formula	space group	method	remark	excess enthalpy over a mechanical mixture of P4/mmm Sr3LaIn4 and P4/mmm Ba3LaIn4 [meV atom⁻¹]
Ba5SrLa2In8	I4/mmm	HSE06	doubtful: the cell and its end members may not have kept one structure	-4.773